According to PBEsol, calcium nitride chloride (R-3m) (-2% axial strain in the [0001] direction) has an ε_s of 13.2.
According to r²SCAN, ZrTaCN (P4/mmm) has a bulk elastic modulus of 296 GPa.